crystal & symmetry & system & functional & remark & result \\
\hline
Ta$_6$CN$_5$ & No. 38 & - & PBEsol & - & near-Fermi-level density of states (DOS, window half-width ≈ 0.4 eV) 0.126 states/eV per atom; TaN–TaC mixing energy (P-62m endmembers as reference) -51.34 meV/atom \\
MgScPdNi & No. 216 & V$_\text{Pd}^{×}$ defect, simulation box of 32 atoms & r²SCAN+rVV10 & - & near-Fermi-level density of states (DOS, window half-width ≈ 0.4 eV) 0.588 states/eV per atom \\
Hf$_2$Ta$_2$S$_5$Se$_3$ & No. 156 & S$_\text{Se}^{×}$ defect (site 2 of 3), simulation box of 36 atoms & optB88-vdW & - & near-Fermi-level density of states (DOS, window half-width ≈ 0.4 eV) 0.356 states/eV per atom \\
Ca$_2$IrO$_4$ & No. 65 & - & PBEsol & - & near-Fermi-level density of states (DOS, window half-width ≈ 0.4 eV) 0.409 states/eV per atom \\
Mg$_2$Sc$_3$Pd$_3$ & No. 193 & Pd$_\text{Mg}^{×}$ defect, simulation box of 32 atoms & HSE06 & - & near-Fermi-level density of states (DOS, window half-width ≈ 0.4 eV) 0.610 states/eV per atom \\
AgCuZn2 & I-4m2 & - & r²SCAN+SOC & - & near-Fermi-level density of states (DOS, window half-width ≈ 0.4 eV) 0.219 states/eV per atom \\
Zr3TaN2 & Cmcm & neutral O interstitial, 24-atom cell & r²SCAN+D3(BJ) & - & near-Fermi-level density of states (DOS, window half-width ≈ 0.4 eV) 0.412 states/eV per atom \\
Ba$_2$Pd$_6$SiP & No. 166 & - & HSE12s & - & near-Fermi-level density of states (DOS, window half-width ≈ 0.4 eV) 0.310 states/eV per atom \\
Ni$_2$Ge & No. 194 & - & LDA & - & near-Fermi-level density of states (DOS, window half-width ≈ 0.4 eV) 0.575 states/eV per atom \\
A15-type V$_3$Ge & - & W$_\text{V}$ defect, substitution level 1/24 & HSE06 & - & near-Fermi-level density of states (DOS, window half-width ≈ 0.4 eV) 0.839 states/eV per atom \\
MnFe$_3$PtNi$_3$ & No. 44 & - & r2SCAN & - & near-Fermi-level density of states (DOS, window half-width ≈ 0.4 eV) 0.654 states/eV per atom; spin polarisation in the vicinity of the Fermi level -55.15 %; largest on-site spin moment 3.483 μB \\
NiCuAl2 & Cm & - & r²SCAN+rVV10 & - & near-Fermi-level density of states (DOS, window half-width ≈ 0.4 eV) 0.499 states/eV per atom \\
Ru$_2$GaP & No. 123 & V$_\text{Ru}^{×}$ defect, simulation box of 32 atoms & LDA & doubtful: the average over energy may be far from the value at the Fermi level itself, and can even change the other way & near-Fermi-level density of states (DOS, window half-width ≈ 0.4 eV) 0.340 states/eV per atom \\
WSe6ICl6 & P-1 & - & r²SCAN+D3(BJ) & - & near-Fermi-level density of states (DOS, window half-width ≈ 0.4 eV) 0.547 states/eV per atom \\
Co$_5$Ag$_2$Cu & No. 156 & - & TM & - & near-Fermi-level density of states (DOS, window half-width ≈ 0.4 eV) 0.749 states/eV per atom; spin polarisation in the vicinity of the Fermi level -59.20 %; largest on-site spin moment 1.812 μB \\
V$_3$Ni$_5$ & No. 55 & Nb$_\text{V}$ defect (next to 8 Ni and 4 V), substitution level 1/12 & WC & - & near-Fermi-level density of states (DOS, window half-width ≈ 0.4 eV) 1.043 states/eV per atom \\
alpha-FeSi$_2$ & - & Co$_\text{Fe}$ defect, 25% Co doping & LDA & - & near-Fermi-level density of states (DOS, window half-width ≈ 0.4 eV) 0.442 states/eV per atom; spin polarisation in the vicinity of the Fermi level 4.79 %; total spin magnetic moment of the cell 0.766 μB; largest on-site spin moment 0.325 μB \\
Pd$_3$Cu$_4$ & No. 148 & Ag$_\text{Cu}$ defect (next to 8 Cu), substitution level 1/16 & rSCAN & doubtful & near-Fermi-level density of states (DOS, window half-width ≈ 0.4 eV) 0.447 states/eV per atom \\
ZrMoSeTe3 & P3m1 & neutral Mo-on-Zr antisite, 24-atom cell & optB86b-vdW & - & near-Fermi-level density of states (DOS, window half-width ≈ 0.4 eV) 0.446 states/eV per atom \\
ZrPtPdIn & No. 216 & - & HSE06 & - & near-Fermi-level density of states (DOS, window half-width ≈ 0.4 eV) 0.457 states/eV per atom \\
LaY2Al9 & C2/m & neutral Al vacancy (site 1 of 3), 36-atom cell & PBEsol & - & near-Fermi-level density of states (DOS, window half-width ≈ 0.4 eV) 0.504 states/eV per atom \\
Sc$_6$ZnSb$_2$ & No. 189 & - & HSE06 & - & near-Fermi-level density of states (DOS, window half-width ≈ 0.4 eV) 0.743 states/eV per atom \\
La$_2$AuZn$_4$Al$_3$ & No. 115 & V$_\text{Al}^{×}$ defect (5-fold site), simulation box of 30 atoms & HSEsol & - & near-Fermi-level density of states (DOS, window half-width ≈ 0.4 eV) 0.429 states/eV per atom \\
Nb$_3$MoCo$_8$ & No. 156 & N$_\text{i}^{×}$ defect, simulation box of 36 atoms & r²SCAN+rVV10 & - & near-Fermi-level density of states (DOS, window half-width ≈ 0.4 eV) 1.060 states/eV per atom; spin polarisation in the vicinity of the Fermi level -23.33 %; total spin magnetic moment of the cell 42.29 μB; largest on-site spin moment 1.863 μB \\
La$_4$Pt$_3$Zn & No. 25 & - & PBEsol & - & near-Fermi-level density of states (DOS, window half-width ≈ 0.4 eV) 0.804 states/eV per atom \\
MoSi2-type Ti$_2$Pd & No. 139 & Lu$_\text{Ti}$ defect, substitution level 1/18 & MS-PBEl & - & near-Fermi-level density of states (DOS, window half-width ≈ 0.4 eV) 0.731 states/eV per atom \\
MgIn$_2$ & No. 139 & Mg$_\text{In}^{×}$ defect, simulation box of 27 atoms & MS2 & - & near-Fermi-level density of states (DOS, window half-width ≈ 0.4 eV) 0.427 states/eV per atom \\
Ba$_3$LaSn$_2$O$_9$ & No. 164 & - & vdW-DF3-opt2 & - & near-Fermi-level density of states (DOS, window half-width ≈ 0.4 eV) 0.700 states/eV per atom \\
4Hc-TaSe$_2$ & No. 186 & - & optB88-vdW & - & near-Fermi-level density of states (DOS, window half-width ≈ 0.4 eV) 0.675 states/eV per atom \\
Mn$_2$Fe$_5$Ni$_7$ & No. 123 & Co$_\text{Ni}$ defect (site 1 of 4), 7.14% Co doping & SOGGA11 & - & near-Fermi-level density of states (DOS, window half-width ≈ 0.4 eV) 1.222 states/eV per atom; spin polarisation in the vicinity of the Fermi level -4.73 %; total spin magnetic moment of the cell 31.39 μB; largest on-site spin moment 2.383 μB \\
Ti2InN & P63/mmc & Be substituting for In, 1 in 8 & LDA+U & - & near-Fermi-level density of states (DOS, window half-width ≈ 0.4 eV) 0.503 states/eV per atom \\
Co$_4$Ni$_2$Cu & No. 156 & Ag$_\text{Ni}$ defect (site 3 of 4), 8.33% Ag doping & PBEsol & - & near-Fermi-level density of states (DOS, window half-width ≈ 0.4 eV) 1.003 states/eV per atom; spin polarisation in the vicinity of the Fermi level -57.24 %; total spin magnetic moment of the cell 44.84 μB; largest on-site spin moment 1.709 μB \\